DFT results

* Bi3NiGe2Sb3O18 in #150: r²SCAN compression modulus 157 GPa